{"formula": "HfSi2N4", "sg": "P-3m1", "xc": "HSE06 hybrid DFT", "calculated band gap Eg [eV]": 2.16}
{"formula": "CaHfW2N6(010) slab", "sg": "C2/c", "xc": "r2SCAN meta-GGA", "surface formation energy [J m-2]": 1.32}
{"formula": "Mg8Co3Mn3O16", "sg": "C2/m", "xc": "r2SCAN+U", "density [g/cc]": 4.38, "formation energy with respect to competing phases [meV atom⁻¹]": 23}
{"formula": "NiCu26Ge3(001) slab", "sg": "Pm", "xc": "RPBE", "remark": "relaxed again to a volume 9% larger than its try's", "RPBE adsorption energy of H [eV]": -0.23, "OH adsorption energy (RPBE) [eV]": -0.04, "RPBE-calculated ΔE_ads(H) − ΔE_ads(OH) [eV]": -0.19}
{"formula": "ZrRe4Ge2", "sg": "P42/mnm", "xc": "r2SCAN meta-GGA", "E_form [eV/atom]": -0.21}
{"formula": "Y11PdW12O48", "sg": "Pm", "xc": "r2SCAN+U", "remark": "the magnetic order is undecided", "total magnetic moment per atom [μ_B/atom]": 0.12}
{"formula": "Ba3O2(O2)", "sg": "I4/mmm", "xc": "HSE06 hybrid DFT", "calculated band gap Eg [eV]": 2.73}
{"formula": "zircon-type ScAsO4", "xc": "HSE06 hybrid DFT", "calculated band gap Eg [eV]": 5.99}